free-standing rutile (P42/mnm) TiO2(110) slab with 6 cation layers, 2×1 cell, bare, doped with 2 Ga for Ti and 1 O vacancy per 38 Å² cell, dopants in the middle layers | one-shot HSE06 on r2SCAN+rVV10 orbitals and geometries (remark: not checked against measurements; the k-mesh can miss a band edge) | ionisation energy (face with the higher vacuum level) 8.43 eV | ionisation energy (face with the lower vacuum level) 8.06 eV
a free-standing (110) film of 6 cation layers cut from rutile (P42/mnm) TiO2, 2×1 cell, bare, doped with 1 Ge for Ti per 38 Å² cell, dopants in the middle layers | one-shot HSE06 on r2SCAN+rVV10 orbitals and geometries (remark: not checked against measurements; the k-mesh can miss a band edge) | ionisation energy (mean of both faces) 8.31 eV
a free-standing (101) film of 3 cation layers cut from tetragonal (P42/nmc) Hf0.5Zr0.5O2, indexed on a 3.6 × 3.6 × 5.2 Å cell, Hf and Zr in alternate planes, in-plane lattice relaxed, with areas as cut, bare | one-shot HSE06 on r2SCAN+rVV10 orbitals and geometries (remark: not checked against measurements; the k-mesh can miss a band edge) | ionisation energy (face with the higher vacuum level) 8.20 eV | ionisation energy (face with the lower vacuum level) 8.17 eV | electron affinity (face with the higher vacuum level) 2.48 eV | electron affinity (face with the lower vacuum level) 2.45 eV
free-standing HfO2 slab (parent phase: tetragonal P42/nmc, orientation: (101), cation layers: 6), indexed on a 3.6 × 3.6 × 5.2 Å cell, with 2 H2O taken up on each face, doped with 1 Al for Hf and 1 interstitial H per 45 Å² cell, dopants in the middle layers | r2SCAN+rVV10 (remark: not checked against measurements; the doped film is only metastable; sensitive to the arrangement of H; the k-mesh can miss a band edge) | ionisation energy (face with the higher vacuum level before doping) 6.83 eV | ionisation energy (face with the lower vacuum level before doping) 6.55 eV | electron affinity (face with the higher vacuum level before doping) 2.26 eV | electron affinity (face with the lower vacuum level before doping) 1.98 eV | calculated band gap (counting any surface states) 4.57 eV